{"formula": "amorphous Ga-Zn-O with Ga:Zn = 1:1", "case": "O atom (bonded to 2 Ga and 1 Zn; 3.75 Å from the defect) at an O vacancy holding one H (charge -1; as H on metal; the missing O was bonded to 2 Ga and 1 Zn; nearest metals Ga at 1.4 Å, Ga at 2.0 Å, Zn at 2.0 Å, Ga at 3.3 Å and Ga at 3.5 Å)", "xc": "DFT-r2SCAN", "remark": "such values missed their lab check; a learned potential made the glass; metals trap two of the electrons; includes a lasting rearrangement of the glass", "oxygen-17 quadrupolar coupling C_Q [MHz]": 5.41, "quadrupolar asymmetry": 0.53}
{"formula": "rutile (titanium dioxide)", "case": "Rh_Ti, charge 0, spin 1/2, about C2h symmetry, nucleus: Rh with 6 O at 1.95 to 2.00 Å, part of the defect and with the most spin", "xc": "PBEsol on HSE06 geometries", "remark": "transition-metal guests' couplings missed their lab check; the orbital term is left out, and may be large", "isotropic hyperfine constant a_iso of rhodium-103 [MHz]": 21.7, "anisotropic ¹⁰³Rh hyperfine constant b (A∥ = a + 2b) [MHz]": 18.0}
{"formula": "Si vacancy with added 3 H near the interface of nitrided SiO2 on 4H-SiC(11-20)", "case": "interface 1, depth 2.2 Å on the 4H-SiC side", "xc": "HISS", "remark": "one site in one model; the defect moves or rebonds away from this site; includes a wider rearrangement of the stack; not checked against measurements", "total energy gain from adding 3 free H atoms, charge state +1 throughout [eV]": 11.10, "total energy gain from adding 3 free H atoms, charge state 0 throughout [eV]": 12.32, "binding energy (positive if bound) relative to 3 free H atoms (Fermi level at mid-gap of 4H-SiC) [eV]": 12.24}
{"formula": "zincite (zinc oxide)", "case": "Pd_Zn, ground-state structure at each charge state q", "xc": "DD-r²SCAN", "remark": "not checked against measurements", "algebraically smallest eigenvalue of P_ij, the elastic dipole tensor, in the +1 charge state with E_F at the valence-band edge (positive if the crystal expands) [eV]": 5.7, "intermediate principal value of the elastic dipole tensor (positive = expansive) for charge state +1, Fermi level at the VBM [eV]": 7.3, "maximum eigenvalue of the elastic dipole tensor P_ij for q = +1 and E_F = E_VBM (positive = expansive) [eV]": 7.3}
{"formula": "hydroxylated monoclinic HfO2 (-111) facet with 2.3 terminal OH and 2.3 μ-OH groups per nm²", "case": "I atom (bonded to Si; one of 2 alike) of intact adsorbed SiI4, surface coverage 0.76 nm⁻²", "xc": "PBEsol ΔSCF on r²SCAN+rVV10 geometries", "remark": "not checked against measurements; partly dissociated, with a bond stretched by over 18%; at best metastable, as a reacted form is lower", "E_B(I 3d5/2) − E_B(I 3d5/2, I bonded to Si in SiI4 gas) [eV]": -1.62}
{"formula": "cubic ruthenium aluminide (RuAl)", "sg": "Pm-3m", "case": "randomly distributed substitutional Mg on Ru sites, concentration 12% on the ruthenium sublattice, 6.1 per 100 sites overall", "xc": "LDA on PBEsol geometries", "g(E_F), electronic density of states per atom at the Fermi level [states/(eV atom)]": 0.60}
{"formula": "the aqueous equilibrium [Fe(C4H4O6)(H2O)3] + H2O ⇌ [Fe(C4H4O6)(OH)(H2O)3]⁻ + H⁺", "case": "ligand, in any protonation state: L-tartrate", "xc": "r²SCAN-D4/SMD//B3LYP-D4 with no outer waters and a literature proton hydration energy", "remark": "the same calculation in ωB97M-V/SMD missed its lab check; the method's mean absolute error on like measurements is 4.0 log units", "acidity constant pK_a at 25 °C": 10.4}
{"formula": "Cl at a Cu site of the [001] Σ5 (310) symmetric tilt grain boundary in θ-CuAl2", "case": "one segregated atom for every 0.91 nm² of boundary", "xc": "RPBE", "remark": "not checked against measurements; the solute relaxes over 1 Å off that site", "segregation energy from its most stable form, off the lattice sites beside an empty Cu site, in bulk CuAl2 (negative if bound) (most stable site) [eV]": -0.65}
{"formula": "Ge vacancy near the SiO2/Si0.75Ge0.25(110) interface (Si0.75Ge0.25 strained to Si)", "case": "2.9 Å deep in Si0.75Ge0.25 from interface 1, site coordinated by 1 Ge and 3 Si", "xc": "HISS", "remark": "one site in one model; shallow levels aren't counted", "charge state with minimum formation energy at the Si0.75Ge0.25 VBM [e]": 0.00, "stable defect charge state at E_F = E_C of Si0.75Ge0.25 [e]": -2}
{"formula": "amorphous indium gallium zinc oxide with an atomic ratio of In:Ga:Zn = 1:2:1", "case": "O atom (bonded to 3 In and 1 Ga; 3.16 Å from the defect) at an O vacancy (charge 0; the missing O was bonded to 1 In and 2 Ga; nearest metals Ga at 1.5 Å, Ga at 1.8 Å, In at 2.9 Å, In at 2.9 Å and Zn at 3.2 Å)", "xc": "DFT-r2SCAN", "remark": "such values missed their lab check; a learned potential made the glass", "oxygen-17 quadrupolar coupling C_Q [MHz]": 3.19, "quadrupolar asymmetry": 0.88}
{"formula": "Mo(110)/wz-Al0.67Sc0.33N(0001)/Mo(110) heterostructure under short-circuit conditions", "case": "8 cation planes thick, ordered alloy with zigzag chains of the rarer cation, bcc Mo strained to fit the film, single domain, with Y in place of all the outermost cations at its top interface", "xc": "LDA on r²SCAN+rVV10 geometries", "remark": "not checked against measurements; an interface reacted; carriers spilled into the film in r2SCAN+rVV10, so barriers and fields reflect a pinned band edge, not the interface", "difference in average electron barrier height of the two interfaces (polarization up minus down) [eV]": 0.65}
{"formula": "H2 on Cl-precovered Ir(111) (7.8 Cl/nm²)", "case": "lateral cell area: 1.03 nm²", "xc": "optB88-vdW//rev-vdW-DF2", "remark": "the same calculation in rev-vdW-DF2 missed its lab check on clean surfaces; the search may have missed a lower arrangement of the layer", "adsorption energy E_ads (negative = bound) [eV]": -0.15}
{"formula": "orthorhombic disilicon dinitride oxide (Si2N2O)", "sg": "Cmc21", "case": "Sc_Si, charge 0, spin 1/2, about C1 symmetry, nucleus: Sc with 1 O at 1.87 Å and 4 N at 1.98 to 2.86 Å, part of the defect, 2.19 Å from the atom with the most spin", "xc": "r²SCAN on HSE06 geometries", "remark": "transition-metal guests' couplings missed their lab check", "scandium-45 isotropic hyperfine constant [MHz]": -24.7, "anisotropic hyperfine constant b of ⁴⁵Sc (A∥ = a + 2b) [MHz]": -0.73}
{"formula": "pristine (111) facet of Au", "case": "ordered monolayer of the alkyne C14H26 (R-C≡CH → RCC* + ½ H2, R = dodecyl), 5.49 molecules/nm², 2 per cell", "xc": "rev-vdW-DF2", "remark": "without the herringbone reconstruction", "n(gauche) for the tail bonds [per cell]": 0, "number of adsorbate–surface bonds averaged over the molecules [per molecule]": 2.5, "mean d(C_mol–Au_surf) [Å]": 2.25}
{"formula": "corundum-type gallium oxide", "case": "Ag_i, each chemical potential set to the energy per atom of the pure element", "xc": "DFT-HSE06", "remark": "a lower state may be missing; not checked against measurements", "formation energy with the Fermi level at midgap [eV]": 5.45, "most stable charge state with the Fermi level at midgap [e]": 1, "formation energy at the VBM for charge state +3 [eV]": -0.10, "formation energy at the VBM for charge state +2 [eV]": 1.28, "formation energy at the VBM for charge state +1 [eV]": 3.13}
{"formula": "reaction WH2Cp2* → WHCp2* + H* on W(110)", "xc": "harmonic transition-state theory on rev-vdW-DF2", "remark": "this method missed its lab check on barriers; an adsorbate's ring lies on the surface, and has nearly left its metal; it probably has a faster way to split", "log10 of the forward rate coefficient in s⁻¹ at 200 °C": 11.5, "log10 of the forward rate coefficient in s⁻¹ at 300 °C": 11.9, "log10 of the forward rate coefficient in s⁻¹ at 400 °C": 12.2, "300 °C reverse rate constant per site at unit coverages, log10(k/s⁻¹)": 9.7}
{"formula": "Cl-covered Ge(001)-2×1", "case": "reaction Si2H6(g) + Cl* → SiH3* + SiH3Cl(g) (exchange with a surface group; the two bonds swap partners) at a surface Sn atom next to Ge, 2.56 nm² cell", "xc": "RPBE//r²SCAN+rVV10", "remark": "not checked against measurements", "energy barrier measured from the adsorbed state [eV]": 2.11, "transition state energy with respect to the isolated reactants [eV]": 2.71, "reverse barrier height with respect to the products in their adsorbed state [eV]": 2.31, "energetic span of the reaction path, desorption included (largest rise from any state to a later one) [eV]": 2.71}
{"formula": "amorphous InGaZnO4 with a surface OH density of 6.9 nm⁻²", "case": "band of the Ga-O stretch of OH bonded to Ga (the higher in wavenumber of 2 such; one mode per cell) at the reacting site before the step O-HfCl3* + H2O → O-HfCl2(OH)* + HCl (earlier: HfCl4 binds at O-H and loses Cl as HCl), A_cell = 1.2 nm²", "xc": "DFT-PBEsol", "remark": "one small patch, and a learned potential made the glass; other bonds also changed, which the equation doesn't show", "mean length of the bonds involved in the stretch [Å]": 1.786}
{"formula": "amorphous In-Zn-O with In:Zn = 2:1", "case": "In atom (bonded to 6 O; 3.73 Å from the defect) at interstitial H (charge -1; as a hydroxyl; nearest metals Zn at 2.4 Å, In at 2.5 Å, Zn at 2.6 Å, In at 2.8 Å and In at 3.1 Å)", "xc": "HSE06 on r²SCAN geometries", "remark": "such values missed their lab check, which had only other elements; a learned potential made the glass; metals trap two of the electrons, and in HSE06 such forms are almost never as stable as charge +1; includes a lasting rearrangement of the glass", "¹¹⁵In nuclear quadrupole coupling constant (C_Q) [MHz]": 111}
{"formula": "4H-silicon carbide", "case": "C_Si-N_C complex, 4H polytype, charge -1, on the Si site with 4 C at 1.88 to 1.89 Å and the C site with 4 Si at 1.88 to 1.90 Å, atom: N with 3 Si at 1.77 Å, part of the defect", "xc": "PBEsol ΔSCF on r²SCAN geometries", "remark": "such values missed their lab check", "N 1s XPS chemical shift vs. N on the C site (q = +1) [eV]": -2.25}
{"formula": "hydroxylated α-Al2O3 (0001) facet with bridge-bonded OH at a surface concentration of 15.3/nm²", "case": "Al atom (in C4H10AlO; bonded to O and C, and to 2 O of the surface) of the adsorbed product of the step O-AlEt2* + H2O2 → O-AlEt(OEt)* + H2O (earlier: AlEt3 monomer binds at O-H and loses Et as C2H6), surface coverage 0.73 nm⁻²", "xc": "r²SCAN ΔSCF on r²SCAN+rVV10 geometries", "remark": "its lab check passed, but had no case like this; its calibration, in a metal, may not carry over; the product may have lower forms", "Al 2p3/2 core ionization energy (relative to the vacuum level of the surface with no adsorbate, calibrated using one experimental peak) [eV]": 77.40}
{"formula": "amorphous In-Ga-Zn oxide (In:Ga:Zn = 1:1:2)", "case": "Ga atom (bonded to 4 O; 3.61 Å from the defect) at an O vacancy holding one H (charge -1; as H on metal; the missing O was bonded to 1 In and 3 Zn; nearest metals Zn at 1.7 Å, In at 1.8 Å, Zn at 2.2 Å, Zn at 2.5 Å and Zn at 3.5 Å)", "xc": "DFT-r2SCAN", "remark": "such values missed their lab check; a learned potential made the glass; it may ionize in a larger cell; metals trap two of the electrons, and in HSE06 such forms are almost never as stable as charge +1", "⁷¹Ga C_Q [MHz]": -16.6, "quadrupolar asymmetry": 0.68}
{"formula": "wurtzite aluminum nitride", "sg": "P63mc", "case": "Ga_Al-S_N complex, charge 0, spin 1/2, about Cs symmetry, nucleus: Al with 4 N at 1.89 to 1.92 Å, 2.64 Å from the atom with the most spin, mean of 2 alike", "xc": "DD-PBE0 on HSE06 geometries", "remark": "the isotropic part lacks core polarization", "a_iso(²⁷Al) [MHz]": -2.66, "²⁷Al anisotropic hyperfine constant b (A∥ = a + 2b) [MHz]": 6.14}
{"formula": "wurtzite GaN with Be on 8.33% of the cation sites and Ge on 8.33% of the cation sites", "case": "stress-free, one quasi-random Ga40Be4Ge4N48 cell, lowest unconstrained path found for polarization reversal in 48 formula units", "xc": "DFT-r2SCAN", "remark": "not checked against measurements", "polarization switching barrier [meV per formula unit]": 104.6}
{"formula": "amorphous InGaZnO4 capped with amorphous SiO2 (model no. 2)", "case": "O atom (bonded to 2 Si at 1.61 to 1.62 Å with an angle of 138°; 3.1 Å from the defect's centre; 2.3 Å into the amorphous SiO2 from the interface) at an O vacancy with added F (charge +1; 0.5 Å into the amorphous SiO2 from the interface) in a stack", "xc": "PBEsol ΔSCF on HSE06 geometries", "remark": "atoms' shifts narrowly missed their lab check; one small model of the interface; includes a wider rearrangement of the stack; includes this model's interface dipole", "O 1s core-electron binding energy shift (ΔCEBE), zeroed at the interior average of the amorphous InGaZnO4 film without the defect [eV]": 2.21, "initial-state contribution to the O 1s core-level shift relative to the mean line position inside defect-free amorphous InGaZnO4 [eV]": 0.46, "core-hole relaxation contribution to the O 1s chemical shift vs. the defect-free a-InGaZnO4 interior average [eV]": 1.75}
{"formula": "wurtzite gallium nitride", "case": "Be_Ga-Ge_Ga complex, charge 0, atom: Be with 4 N at 1.79 to 1.93 Å, part of the defect", "xc": "HSE06 ΔSCF on r²SCAN geometries", "remark": "such values missed their lab check, which had only other elements", "Be 1s XPS chemical shift vs. Be on the Ga site (q = -1) [eV]": 0.54}
{"formula": "amorphous indium gallium zinc oxide with an atomic ratio of In:Ga:Zn = 2:1:3", "case": "O atom (neighbours Zn at 1.90 Å (which has 4 O), Zn at 1.95 Å (4 O), Zn at 1.96 Å (4 O), In at 2.16 Å (6 O); 2.7 Å from the defect) at an O vacancy holding one H (charge -1; as H on metal; the missing O was bonded to 2 In, 1 Ga and 1 Zn; nearest metals In at 1.8 Å, In at 2.2 Å, Ga at 2.4 Å, Zn at 2.8 Å and Zn at 3.4 Å)", "xc": "DFT-r2SCAN", "remark": "such values missed their lab check; a learned potential made the glass; it may ionize in a larger cell; metals trap two of the electrons, and in HSE06 such forms are almost never as stable as charge +1; includes a lasting rearrangement of the glass", "oxygen-17 quadrupolar coupling C_Q [MHz]": 1.45, "quadrupolar asymmetry": 0.48}
{"formula": "Si–N bond-breaking reaction between H3PO4 and SiF2-NH in the Si3N4 model ring SiF2NH(SiH2NH) under aqueous conditions", "case": "with 3 extra explicit water molecules and 1 M etchant, via an associative route", "xc": "LC-ωPBE-D3(BJ)/SMD//B3LYP-D4", "remark": "this method missed its lab check; the change with temperature is unreliable; ωB97M-V's Si-N barriers are far below those from measured etch rates", "log₁₀(k_TST/s⁻¹) per bond (80 °C, [etchant] = 1 M)": 6.7, "log₁₀(k_TST/s⁻¹) per bond (160 °C, [etchant] = 1 M)": 6.2}
{"formula": "N diffusion along the coincidence interface of Ru(0001) with Ti(0001)", "case": "CSL-type match of 16:13 surface cells, in-plane rotation 13.9°, Ti strain 2.2% and 2.2%", "xc": "DFT-r2SCAN", "remark": "this method missed its lab check; an idealized interface; the defect probably lies lower away from the interface", "interstitial nitrogen energy relative to the most stable nitrogen state there [eV]": 0.00}
{"formula": "amorphous Ti45B30N25", "case": "melt-quenched", "xc": "DFT-PBEsol", "remark": "some light atoms bonded to each other; a learned potential made the glass", "shortest N–N distance [Å]": 2.46, "d_min(N–B) [Å]": 1.42, "d_min(N–Ti) [Å]": 1.87, "shortest B–B distance [Å]": 1.60, "d_min(B–Ti) [Å]": 2.12, "shortest Ti–Ti distance [Å]": 2.56}
{"formula": "I-modified (100) Si (2×1 reconstruction, starting termination of one H per dimer atom, 6.8 I-for-H substitutions per nm²)", "case": "recoil ejection of I from the surface, outermost I coordinated to 1 Si of the surface, kicked straight out along the normal, lateral cell area 1.18 nm², 0 K", "xc": "DFT-r2SCAN", "remark": "this method missed its lab check on differences between elements' cohesive energies", "neutral I removal energy at frozen geometry [eV]": 2.74}
{"formula": "solid Hf2(acac)2(OiPr)6", "case": "hypothetical molecular solid isotypic with the zirconium analogue, P-1, Z(primitive) = 1", "xc": "rev-vdW-DF2", "average Hf–O bond length [Å]": 2.083, "mean Hf–Hf distance across the bridging ligands [Å]": 3.442, "intermolecular d_min(H···H) [Å]": 2.17, "smallest intermolecular C–H separation [Å]": 2.86, "intermolecular d_min(C···C) [Å]": 3.61}